Simulation summary

BeZn5O6 in P31m
functional: PBE
formation energy: -1.6 eV/atom

wurtzite InP in P63mc, no. 186, (11-20) surface, 8.3 Å film
functional: PBEsol
ionization potential: 5.4 eV
experiment: InP (F-43m): ionisation energy 5.7 eV (photoemission threshold)

Si, (110) surface, 7.7 Å film, hydrogen-capped
functional: PBEsol
theoretical band gap: 1.1 eV
experiment: bulk Si (diamond, Fd-3m): band gap 1.11 eV (298 K)

ordered Sn0.375Si0.625 in Cm, no. 8
functional: PBE
formation energy: 0.2 eV/atom

VHfS4 in P2/m, no. 10
functional: LDA
density of states within about 0.2 eV of the Fermi level: 0.584 states/eV per atom
spin polarisation near the Fermi level: 53.21 %
largest spin moment on one atom: 0.798 μB

Ta2WSi6 in C222, (001) surface, 13.0 Å film
functional: PBE
remark: doubtful: it includes the strain energy of another functional's geometry
surface energy: 2.2 J/m2

Al3Ga5As8 in P1, neutral As vacancy (site 5 of 8), 32-atom cell
functional: PBE
remark: doubtful
net spin moment of the cell: 0.444 μB
largest spin moment on one atom: 0.044 μB

WMo4 in Fmmm, (010) surface, 4.4 Å film
functional: PBEsol
work function: 4.5 eV